First-principles data

Task: estimate the PBE0-D3(BJ) on r²SCAN+rVV10 geometries result for the reaction B-N + HF → B-F + H-N of one molecule with one B-N bond in amorphous SiBCN with 8% H (modelled as Si28B24N54C8H10) (at one 1.44 Å bond picked for a low transition state, with the attacked B bonded to 3 N, and the leaving N to 1 H, 1 B and 1 Si at angles of 116° and 118° to the bond) (remark: the glass is a bond-switching model; this glass's gap and easiest reactions may be those of defects; the highest of 2 saddles; the attacked bond doesn't fully break).
Answer: calculated band gap E<sub>g</sub> at Γ for the transition structure 3.79 eV

Q: What does r²SCAN-D4//ωB97X-D3(BJ) give for gaseous PH2 (name: phosphorus dihydride) (remark: not checked against measurements)?
A: The vertical IE is 10.16 eV, the IE_ad is 10.16 eV, the electron affinity (vertical) is 1.11 eV, the EA_adiab is 1.12 eV and the vertical photodetachment energy of the anion is 1.11 eV.

Task: estimate the r²SCAN+rVV10 result for polar orthorhombic (Pca21) Hf<sub>0.5</sub>Zr<sub>0.5</sub>O<sub>2</sub> with Y on 12.5% of the cation sites and compensating vacancies on 3.12% of the O sites ((001) film at +2% biaxial strain, one quasi-random Hf14Zr14Y4O62 cell, single domain, axis 1 the long one and 3 along the polarization as counted from fluorite).
Answer: electronic (clamped-ion) part of the piezoelectric coefficient e33 0.47 C m⁻², relaxed-ion minus clamped-ion piezoelectric constant e33 -2.05 C m⁻² and C33 (clamped-ion) 399 GPa

Q: What does ωB97M-V//ωB97X-D3(BJ) give for H⁻ production by DEA to gas-phase GeH<sub>2</sub>(PH<sub>3</sub>) with GeH(PH<sub>3</sub>) as the neutral fragment (remark: not checked against measurements)?
A: The thermochemical reaction threshold ΔE(0 K) is 2.16 eV.

Task: estimate the HSE06 on r²SCAN geometries result for an O atom (bonded to 2 In and 1 Zn; to 2 In and 2 Zn without the defect; 3.44 Å from the defect) at interstitial H (charge -1; as H on metal; nearest metals Ga at 1.6 Å, Zn at 1.8 Å, Zn at 2.9 Å, Zn at 3.2 Å and Zn at 3.3 Å) in amorphous-phase InGaZnO<sub>4</sub> (remark: such values missed their lab check; a learned potential made the glass; the structure isn't a minimum in HSE06; usually not the lowest form at this charge).
Answer: C_Q (e²qQ/h) of ¹⁷O 3.45 MHz

Task: estimate the PBE0-D3(BJ)//ωB97X-D3(BJ) result for the gas-phase reaction e + WCl<sub>3</sub>(OH) → OH⁺ + WCl<sub>3</sub> + 2e (remark: not checked against measurements).
Answer: thermochemical reaction threshold ΔE(0 K) 17.04 eV

Q: What does DFT (r2SCAN) give for substitutional W on the Sn site (WSn) in rutile SnO<sub>2</sub> (space group No. 136) (net spin 0 μB at charge +2 and 1 μB at charge +1) (remark: such energies were too low in their lab check)?
A: The Franck-Condon photoionization energy for electron release from charge +1 is 1.26 eV and the vertical luminescence energy for valence-band hole capture, initial defect charge +1 is 0.51 eV.

Task: estimate the r²SCAN+rVV10 result for single Pd atom on free-standing ML 1T-HfS<sub>2</sub> with a top-bottom S vacancy pair at the shortest possible separation (where it lands, in a periodic sheet of 46 atoms).
Answer: absolute HOMO level on the vacuum scale, atom side -4.97 eV and LUMO energy referenced to vacuum at the atom-bearing face -4.84 eV